First-principles data

With r²SCAN, we obtain for ordered Cd0.25Hg0.75S0.25Se0.75 [Amm2] a mean bond length at the Hg site for 4-fold coordination of 2.656 angstrom.
Calculations on Sn substituting for In in Zr5InPb3 [P63/mcm] (1 in 4) with r²SCAN yield a unit-cell edge length a of 8.917 angstrom, a unit-cell edge length c of 6.004 angstrom, a doped-site bond distance d_avg, averaged over the 8 nearest neighbours of 2.926 angstrom and a relative change in mean atomic volume of 0.104 %.
Calculations on SrAuBi [F-43m] with AM05 yield an average DOS within approximately ±0.4 eV of the Fermi level of 0.157 states/eV per atom.
Calculations on Nb5VNi2 [P-4m2] with optB88-vdW yield an average DOS within approximately ±0.4 eV of the Fermi level of 1.220 states/eV per atom.
With EAM (force field), we obtain for Fe5PtPd3Ni [P4mm] (remark: without LO-TO splitting) a highest optical phonon frequency at Γ of 283 cm⁻¹.
Calculations on Ba2ZnPAs [P21/m] with PET-OMAD-S (machine-learned potential) yield a formation energy from the elements of -0.87 eV/atom.
Calculations on a film, in (100) orientation, of YCo2BGe (thickness ≈ 7 Å, indices referred to the ordered cell, Cu substituted for the outermost Co) with GGA-PBEsol yield a mean nearest-neighbor separation of 2.166 angstrom, a geometric thickness (center to center of the outermost atoms) of 5.800 angstrom and a distance from a substituted site to the nearest host atom in the film of 2.083 angstrom.
With HISS, we obtain for Ru substituting for Cu in triclinic CuWO4 [P-1] (1 in 4) (remark: not the ground state; doubtful: the cell isn't fully relaxed) an average DOS within approximately ±0.4 eV of the Fermi level of 0.002 states/eV per atom, a net spin magnetisation per cell of 3 μ_B and a highest spin moment of any atom of 0.832 μ_B.